{"formula": "K2VF5", "sg": "#12", "xc": "PBE+U", "average volume per atom [Å^3/atom]": 16.1}
{"formula": "Mg3PSb", "sg": "#156", "xc": "RPBE", "average volume per atom [Å^3/atom]": 24.1}
{"formula": "Li5ZrNAs2", "sg": "#123", "xc": "TPSS", "average volume per atom [Å^3/atom]": 15.4}
{"formula": "MgSnO2", "sg": "#99", "xc": "DFT-LDA", "average volume per atom [Å^3/atom]": 15.2}